AuS3Sb (space group Pbcm) was studied in r2SCAN+rVV10, where its ρ_calc equals 6.06 g cm⁻³, its energy relative to the most stable decomposition products equals 37 meV per atom and its cohesive energy (E_coh) equals 3.33 eV per atom. Within r2SCAN, Ba3Cu2Ga (space group P3m1) is found to have a ρ_calc of 4.58 g cm⁻³, an energy relative to the most stable decomposition products of 43 meV per atom, a cohesive energy (E_coh) of 2.94 eV per atom and a density of states at the Fermi level of 0.79 per eV per atom. Experiment gives K2O (Fm-3m) a cohesive energy of 185 kcal/mol (298 K). Experiment gives K2O (phase not stated) a density of 2.32 g/cm³ (293 K, cubic). K2O (space group Fd-3m) was studied in r2SCAN, where its ρ_calc equals 1.68 g cm⁻³, its energy relative to the most stable decomposition products equals 113 meV per atom and its cohesive energy (E_coh) equals 2.57 eV per atom. Experimentally, ZnTi1.5O4 (alloy, spinel, Fd-3m) has a density of 4.52 g/cm³ (X-ray density). O8Ti3Zn2 (space group P-4) was studied in r2SCAN, where its ρ_calc equals 3.45 g cm⁻³, its energy relative to the most stable decomposition products equals 179 meV per atom and its cohesive energy (E_coh) equals 5.70 eV per atom.